DFT results

According to GGA-PBEsol, BaHfCCl (space group R3m, #160) has a mean atomic volume of 19.8 Å³ per atom. At the PBE+D3(BJ) level, SnMgO$_2$ (space group P4mm, #99) (8 GPa) shows a mean atomic volume of 14.0 Å³ per atom.